According to DFT-r2SCAN, PdPt₄(100) [C2/m] (film thickness 4.0 Å) (remark: doubtful: it includes the strain energy of another functional's geometry) has a γ_surf of 2.00 J m⁻². At the DFT (LDA) level, ZrNBr [R-3m] shows a direction-averaged hole mass m_h (harmonic mean) of 0.810 m₀. According to DFT-PBEsol, In₅P₃Sb₂ [Imm2] has an average volume per atom of 28.7 Å^3/atom. At the WC level, SnCdAs₂(112̄0) [R3̄m] (film thickness 7.9 Å) shows a DOS within ~0.2 eV of E_F of 0.451 states/eV per atom. According to DFT-PBE, In₄Ni(110) [Ccce] (film thickness 8.2 Å) has an E_vac − E_F of 3.78 eV. At the PBE+D3(BJ) level, an I-for-Te substitution (site 1 of 5) in Hf₄Se₃Te₅ [P3m1] (1 of 15 replaced) shows an a-axis length of 3.811 Å, a c-axis length of 25.86 Å, an average distance from the impurity site to the 3 nearest atoms of 2.965 Å and a change in cell volume per atom of 0.380 %. At the DFT-PBEsol level, SrCuFeO3 [Amm2] shows a formation energy per atom of -1.53 eV/atom. At the DFT-PBE level, the neutral Te vacancy in Cd₂SeTe [R3m] (relative to the pure elements, supercell of 28 atoms) (remark: doubtful: it includes the strain energy of another functional's geometry) shows a ΔE_f of 1.42 eV. At the DFT-r2SCAN level, L12 Al₃Y shows an a-axis length of 4.242 Å. According to DFT-PBEsol, Ru₃Ta(111) [Pm3̄m] (film thickness 8.9 Å) has a DOS within ~0.2 eV of E_F of 1.032 states/eV per atom. According to PBEsol+D3(BJ), a sheet of Bi2Sb2S3Te3 [Cm] (1 layer) has a VBM depth below vacuum of 5.35 eV. At the DFT-PBE level, GaSb(110) (film thickness 8.8 Å) shows a VBM depth below vacuum of 4.53 eV. As measured, it has an ionisation energy of 4.76 eV (single crystal, (110) face, photoelectric threshold).